DEVSIM, from AMSET on r2SCAN's bands predicts that cubic Dy$_3$S$_6$Sc (Ia$\bar{3}$, no. 206) (carriers: electrons, level: amset, length: 16, thickness: 5, oxide: 1, gates: 2, supply: 0.7, off: -8) has an on-state current of the n-type transistor of 612 μA/μm.